r2SCAN run on La₂MgFe₂ (space group Cmmm, #65) finished: average on-site plus induced spin moment μ_s per Fe = 2.04 μB
r2SCAN run on ZrNbMn₂ (space group P4/mmm, #123) finished: μ_0M_s = 0.66 T, degree of spin polarisation at the Fermi energy = -27 %
r2SCAN+rVV10 run on AuBi2 (space group P-3m1) finished: width of the hyperbolic frequency range = 0.00 eV, average interband ε₂ between 800 and 2500 nm = 68
r2SCAN run on Zr₄PdPt (space group P4/mcc, #124) finished: perceptual lightness L* = 81, CIE 1976 a* coordinate = 0.00, colour coordinate b* = 6, CIELAB chroma C* = 6
r2SCAN run on NbIr₅Al₄ (space group P4/mmm, #123) finished: real dielectric function ε_1(633 nm) = 2.0, imaginary permittivity ε″ at 633 nm = 21
r2SCAN+rVV10 run on Tl₃La₂NpTe₆ (space group C2/m, #12) finished: electric field gradient V_zz at La = 1.37 ×10²¹ V/m², La quadrupolar asymmetry parameter η_Q = 0.14, magnitude of C_Q(La) = 6.82 MHz, highest pure quadrupole resonance frequency of lanthanum = 1.46 MHz
r2SCAN run on Cs2Pb(SO4)2 (space group R-3m) finished: electron DOS effective mass = 3.1 m_0, N_c at 300 K = 1.4e+20 cm⁻³, energy separation between the two lowest conduction bands = 0.81 eV, hole eff. mass = 3.3 m_0, density of states effective mass of holes = 8.2 m_0, effective density of states at the valence band edge at 300 K = 5.9e+20 cm⁻³
r2SCAN run on Sc8Au2C3N3 (space group P-3m1) finished: cell volume per atom = 14 A^3/atom